Computed values

We ran HSE06-D3(BJ)//r2SCAN+rVV10 on the reaction O-Zr(C5H5)(NMe2)2* + H2O2 → O-Zr(C5H5)(NMe2)(OOH)* + HNMe2 (co-reactant's ligand exchange; following O-H* + ZrCp(NMe2)3 → O-Zr(C5H5)(NMe2)2* + HNMe2; the grafted Zr is bonded to one O of the surface) on α-cristobalite SiO2(101) with 4.9 single silanols per nm² (1.63 nm² cell) (remark: not checked against measurements) and found that its E(pre-reaction complex) − E(surface) − E(gas-phase reactant) is -0.26 eV, its energy of reaction ΔEr (reactants and products both separated) is -0.69 eV, its energy of the separated products relative to the separated reactants for the best site identified is -0.87 eV, its energy of reaction with all products still adsorbed, relative to the isolated reactants is -1.18 eV and its volatile by-product desorption energy is 0.50 eV.